Simulation summary

According to DFT-PBE, an AlCuNi(010) slab [Imm2] (9.8 Å thick film) has a surface energy γ of 1.8 J/m^2.

At the PET-OMat-S (machine-learned potential) level, Be2Zn4Te3Se3 [Cm] shows a Voigt–Reuss–Hill shear modulus of 28.85 GPa, a Young's modulus (Voigt–Reuss–Hill average) of 73.16 GPa, a maximum phonon frequency at Γ (simulation cell) of 459.2 1/cm, a Poisson's ratio νH in the Hill approximation of 0.268, a polycrystalline P-wave velocity of 4.216 km s⁻¹ and a transverse wave speed cT in a polycrystalline solid of 2.374 km s⁻¹.

At the DFT-PBE level, TaMoW₂N₄ [P3m1] shows a volume per atom of 10 Å^3/atom.

According to DFT-PBE, S substituting for P (site 3 of 6) in In5AlP6 [Pm] (1 in 12) has a substitutional energy of 0.1 eV.